MnPtCu2 in P4/mmm (at 2.5 GPa) was studied in r²SCAN, where its net spin moment equals 1.2 μB/atom.
Within WC, monoclinic Fe3Te4 in C2/m, #12 (remark: not the ground state; doubtful: it includes the strain energy of another functional's geometry) is found to have a formation energy of -0.1 eV per atom.
cubic SnInW6 in Pm-3, #200 was studied in WC, where its DOS within ~0.2 eV of EF equals 0.543 states/eV per atom.
Within PBEsol, tetragonal MnGe4Se5 in I4, #79 (remark: not the ground state) is found to have a lattice parameter a of 8.723 angstrom, a c-axis length of 5.529 angstrom, a ρ_calc of 5.844 g/cc and a mean nearest-neighbour distance of 2.677 angstrom.
Within PBEsol, D019 GaFe3 (-3% isotropic strain within the (0001) plane) is found to have a lattice parameter a of 4.941 angstrom, a c-axis length of 4.179 angstrom, a ρ_calc of 8.919 g/cc, a mean nearest-neighbour distance of 2.412 angstrom, a shortest Ga nearest-neighbour distance of 2.471 angstrom and a d_max from Ga to its first coordination shell of 2.555 angstrom.
Within r²SCAN, tetragonal PtMn3 in P-4m2, #115 (uniaxially strained by -1.6% along [100]) is found to have a DOS within ~0.4 eV of EF of 0.617 states/eV per atom and a maximum site-projected spin moment of 3.484 μB. In the lab, unstrained PtMn3 (cubic, Pm-3m) shows an ordered moment of 3 μB (for Mn, 77 K).
rhombohedral double perovskite BiBa2SbO6 (-1% isotropic strain within the (0001) plane) was studied in r²SCAN, where its calculated VBM–CBM gap equals 2.3 eV.
A freestanding sheet of AgAs2BiSe6 was studied in LDA (remark: doubtful), where its electron affinity χ equals 5.2 eV.
monoclinic C2H5NO2 in P2_1, #4 (pressure: 4 GPa) was studied in HSE06+D3, where its ρ_calc equals 1.845 g/cc, its mean nearest-neighbour distance equals 1.116 angstrom and its shortest H–X distance (X any atom) equals 1.024 angstrom.
monoclinic HgMg2O3 in P2/m, #10 was studied in WC, where its formation energy equals -2.0 eV per atom.
ZrTl6 in Fm-3m (on the lattice of ZrIn6) was studied in r²SCAN, where its mean nearest-neighbour distance equals 3.149 angstrom and its ⟨d⟩ from the Tl site to its 10 NNs equals 3.149 angstrom.
Within WC, trigonal GaBN2 in P3m1, #156 (+1% isotropic strain within the (0001) plane) is found to have a directional harmonic mean hole mass ⟨1/mh*⟩⁻¹ of 0.695 mₑ.
V7Rh in Im-3m was studied in r²SCAN+SOC, where its calculated VBM–CBM gap equals 0.0 eV.
rhombohedral CoSr2Ge in R3m, #160 (uniaxially strained by +1% along [0001]) was studied in HSE06, where its DOS within ~0.2 eV of EF equals 0.788 states/eV per atom.
Within MACE-MPA-0 (machine-learned potential), monoclinic TaCa3O6 in C2/m, #12 (+3% isotropic strain within the (100) plane) is found to have an atomic volume of 15 Å³/atom.
hexagonal AlSn4C2Se in P-6m2, #187 was studied in PBEsol, where its atomic volume equals 18 Å³/atom.
trigonal AuRh2 in P-3m1, #164 was studied in RPA@PBEsol (remark: doubtful: it includes the strain energy of another functional's geometry), where its formation energy equals 0.1 eV per atom.
Within PBEsol, hexagonal Ag3Ca3SbP2 in P-6, #174 (cell parameters taken from Ca3Ag3AsP2) is found to have a softest optical mode frequency at q = 0 (negative if unstable) of 75.23 cm⁻¹.
Within PBEsol+DMFT, orthorhombic RhScSi in Pnma, #62 is found to have a calculated VBM–CBM gap of 0.0 eV.
WMoRuNi in Pmm2 (-1.6% uniaxial strain along [010]) was studied in AM05, where its DOS within ~0.2 eV of EF equals 0.934 states/eV per atom, its ⟨vF⟩ equals 3.400 10⁵ m/s, its energy relative to the unstrained structure equals 4.465 meV per atom and its σ (uniaxial, tension positive) equals -6.662 GPa.
Within vdW-DF, tetragonal GaZn2Cu5 in I4/mmm, #139 (uniaxially strained by +1.2% along [110]) is found to have a DOS within ~0.2 eV of EF of 0.267 states/eV per atom.
triclinic C16H10ZnN4O2 in P-1, #2 (uniaxially strained by +2.4% along [100]) was studied in rVV10 (remark: doubtful: the cell isn't fully relaxed), where its me* equals 4.63 mₑ.
rhombohedral FeLa2BaO6 in R-3, #148 was studied in rSCAN (remark: doubtful), where its directional harmonic mean hole mass ⟨1/mh*⟩⁻¹ equals 6.205 mₑ.
Within rVV10, monoclinic Nb2PdSe6 in C2/m, #12 (-1.5% isotropic strain within the (100) plane) is found to have a DOS within ~0.2 eV of EF of 0.209 states/eV per atom, an energy relative to the unstrained structure of 3.166 meV per atom and an average in-plane stress (tensile positive) of -1.457 GPa.